Within r²SCAN+rVV10, ordered TlTe0.5S1.5 (Pnma) (at T = 300 K) is found to have a cubic forces at classical thermal displacements percent of harmonic of 22, a four phonon percent of heat carrying phonons scattering of 16 and a tunnelling percent of conductivity of 23.